According to DFT (r2SCAN), Al<sub>12</sub>Cu<sub>7</sub>La<sub>2</sub> [P-3, no. 147] has a bare intraband plasma frequency ħω_p of 4.05 eV, a minimum unscreened plasma energy over polarizations of 3.35 eV, a lowest plasmon energy of 14.51 eV, a localized surface plasmon resonance quality factor −ε<sub>1</sub>/ε<sub>2</sub> at 633 nm of 0.24, an absorptance averaged over the solar spectrum in the opaque limit of 33 % and a T<sub>lum</sub> (film thickness 10 nm) of 15 %.

At the DFT (r2SCAN) level, La2CoPtN [P4/mmm] shows a bare intraband plasma frequency ħω_p of 3.47 eV, a lowest plasmon energy of 10.60 eV, an absorptance averaged over the solar spectrum in the opaque limit of 48 %, a T<sub>lum</sub> (film thickness 10 nm) of 32 % and a ⟨ε<sub>2</sub>^inter⟩ (800–2500 nm) of 28.